Calculated properties

Compound, Space group, Theory, Result
Br6 K1 La1 Pu1, "P-31c, #163", r2SCAN+rVV10, absolute local spin moment on Pu including SOC 5.25 Bohr magnetons; spin contribution to the total magnetic moment with SOC 5.85 μB per formula unit
Cd2 Np1 O8 Rh1, "Cmmm, #65", r2SCAN, absolute local spin moment on Rh including SOC 0.74 Bohr magnetons